DFT results

Cu3N (P6322) (on the lattice of Ni3N) was studied in DFT-LDA, where its DOS near EF (about ±0.2 eV) equals 0.369 states/eV per atom.
Within PET-OMat-S (machine-learned potential), tetragonal Ga3Sc2La (P4/mmm) is found to have a volume per atom of 21 Å3/atom.
Within GGA-PBEsol, trigonal RhRu2Sc3 (P-3m1) is found to have a DOS near EF (about ±0.4 eV) of 0.625 states/eV per atom and a mixing energy relative to ScRh and ScRu in the Pm-3m structure of -23.86 meV per atom.
Within GGA-PBEsol, cubic Mg2Si ((110) biaxial strain, ε = +2%) is found to have a strain energy Es of 6.631 meV per atom and an average in-plane normal stress (+ tensile, − compressive) of 2.420 GPa.